First-principles data

1. Ba₂SI₂ (Ibam), uniaxial [010] strain of +3%: PET-MAD-S 1.6 (machine-learned potential) average volume per atom 44.8 A^3/atom
2. Bi₂Se₂Te, atomically thin sheet, under an in-plane biaxial strain of -0.8%: CHGNet 0.3.0 (machine-learned potential) strain energy per atom 0.267 meV atom⁻¹, average in-plane stress σ_2D (+ tensile, − compressive) -0.164 N/m
3. lutetium orthoaluminate (LuAlO₃) (R3c): PBEsol calculated bandgap energy 5.12 eV
4. TaHfGaO₆ (P4₂nm), at 7.5 GPa: TPSS electron band mass 0.80 mₑ
5. MoMnGe₂ (P2₁): revPBE (remark: doubtful: it includes the strain energy of another functional's geometry) enthalpy of formation -0.10 eV atom⁻¹
6. IrNi3Si4 (Pm), +1.5% biaxial strain in the (010) plane: SevenNet-0 (machine-learned potential) average volume per atom 12.8 A^3/atom
7. Mg3Hf2O7 (Cmc21): PBEsol electron band mass 0.41 mₑ
8. vanadium monohydride (VH) (Fm3̄m), using the NiH cell parameters: MACE-MPA-0 (machine-learned potential) Voigt–Reuss–Hill shear modulus 79.31 GPa, E_VRH 221.9 GPa, single-crystal elastic constant C11 433.6 GPa, single-crystal elastic constant C12 334.1 GPa, single-crystal elastic constant C44 108.4 GPa, Voigt-Reuss-Hill Poisson ratio ν_VRH 0.399
9. Pt₃CoHf₂Si₄ (P4̄m2): MACE-MPA-0 (machine-learned potential) average volume per atom 15.1 A^3/atom
10. YGa₂InN₄ (P3m1): PET-MAD-S 1.6 (machine-learned potential) average volume per atom 14.1 A^3/atom
11. Cs2ZrF4Br2 (P4/mmm), +1% uniaxial strain along [001]: PBE lattice parameter a 4.517 angstrom, D_calc 3.873 g cm⁻³, average nearest-neighbor distance ⟨d_NN⟩ 2.630 angstrom, shortest Zr–neighbor distance in the first coordination shell 1.982 angstrom, largest Zr–ligand distance in the first coordination shell 1.982 angstrom, ⟨ε_⊥⟩ -0.024 %
12. fluorite-type silicon(IV) oxide (Fm3̄m): PBE (remark: doubtful: it includes the strain energy of another functional's geometry) total-energy difference E − E_C2221 1221 meV atom⁻¹